Simulation summary

Formula; Symmetry; System; Method; Result
L12 Ni₃Fe; -; +1.2% isotropic strain within the (001) plane; DFT-PBEsol; frequency of the lowest Γ-point optical mode (negative values denote imaginary frequencies) 195.4 cm⁻¹
Ni3Sn4; C2/m; at 5 GPa; DFT (LDA); density of states within about 0.2 eV of the Fermi energy 0.380 states/eV per atom